OH-terminated amorphous SiO2 (4.1 OH nm⁻²), reaction O-H* + SiH2I2 → O-SiHI2* + H2 (first ligand exchange), 1.45 nm² cell
functional: rev-vdW-DF2//r2SCAN+rVV10
remark: r2SCAN+rVV10 missed its lab check on barriers; a lower path may exist; one patch of a glass that a learned potential made
activation barrier (from the adsorbed state): 1.33 eV
transition-state energy (relative to the separated reactants): 0.59 eV
reverse barrier (from the adsorbed products): 1.85 eV
overall barrier (largest rise from any state to a later one, desorption included): 1.33 eV

amorphous Al2O3 surface with an OH density of 7.2 nm⁻², reaction SiMe2(nBu)(NMe2) → SiMe2(nBu)* + NMe2* (SiMe2(nBu)(NMe2) = butyl(dimethylamino)dimethylsilane), 2.22 nm² cell
functional: r2SCAN+rVV10
remark: this method missed its lab check on barriers; one patch of a glass that a learned potential made; the slab has a lower form
activation barrier (from the adsorbed state): 1.56 eV
transition-state energy (relative to the separated reactants): 0.13 eV

H-covered silicon (001) surface with 2×1 periodicity, apart from the reaction site, containing one subsurface Ge atom just under the reaction site, reaction Cl* + H* → HCl(g) (recombinative desorption) at the two atoms of one dimer (Si-Cl and Si-H), 2.36 nm² cell
functional: RPBE//r2SCAN+rVV10
remark: r2SCAN+rVV10 missed its lab check on barriers; no saddle was found
activation barrier: 2.49 eV

β-Si3N4(0001) surface with 6.0 NH2/nm² and 6.0 NH/nm², reaction N-H* + Ta(NMe2)5 → N-Ta(NMe2)4* + HNMe2 (first ligand exchange), 1.50 nm² cell
functional: RPBE//r2SCAN+rVV10
remark: r2SCAN+rVV10 missed its lab check on barriers
activation barrier (from the adsorbed state): 2.71 eV
transition-state energy (relative to the separated reactants): 3.23 eV
reverse barrier (from the adsorbed products): 0.29 eV

clean (100)-oriented TiN surface, reaction Hf(NEtMe)4 → C12H31HfN4* + H* (by C-H scission, on the surface's metal atoms; Hf(NEtMe)4 = tetrakis(ethylmethylamido)hafnium), 1.16 nm² cell
functional: RPBE//r2SCAN+rVV10
remark: r2SCAN+rVV10 missed its lab check on barriers; crowded by its periodic images
activation barrier (from the adsorbed state): 1.38 eV
transition-state energy (relative to the separated reactants): 2.77 eV

amorphous HfO2 with 6.7 OH per nm², reaction OH* + Si(nBu)(OH)3 → C4H11O3Si* + H2O (Si(nBu)(OH)3 = butyltrihydroxysilane), 1.19 nm² cell
functional: r2SCAN+rVV10
remark: this method missed its lab check on barriers; a lower path may exist; one patch of a glass that a learned potential made
activation barrier (from the adsorbed state): 0.51 eV
transition-state energy (relative to the separated reactants): -1.46 eV

F-Si(110) surface with each top Si atom singly terminated, etch step (*Si)SiF3 → *SiF + SiF2(g) (SiF2 leaving; once the site has reacted with 2 F2), 1.25 nm² cell
functional: HSE06-D3(BJ)//r2SCAN+rVV10
remark: r2SCAN+rVV10 missed its lab check on barriers
activation barrier: 1.58 eV

clean AlN(0001) (2×2) Al-adatom surface, reaction SiH4(g) → SiH3* + H* (dissociative adsorption; SiH3 goes to the Al adatom and H to the Al rest atom) at an adatom and the nearest rest atom (bare Al and bare Al), 1.00 nm² cell
functional: RPBE//r2SCAN+rVV10
remark: r2SCAN+rVV10 missed its lab check on barriers; other bonds change too
activation barrier (from an intermediate): 0.42 eV
transition-state energy (relative to the separated reactants): 0.17 eV